Simulation summary

When an O atom (bonded to 3 In and 1 Zn; 2.88 Å from the defect) at an O vacancy (charge +2; the missing O was bonded to 1 In, 1 Ga and 1 Zn; nearest metals In at 2.6 Å, Zn at 2.7 Å, Zn at 2.8 Å, Ga at 2.9 Å and In at 3.1 Å) in amorphous InGaZnO4 (cooled at 270 K/ps) is calculated with LAK on r2SCAN geometries (remark: such values missed their lab check; a learned potential made the glass; includes a lasting rearrangement of the glass), the quadrupole coupling C_Q of ¹⁷O is 1.99 MHz.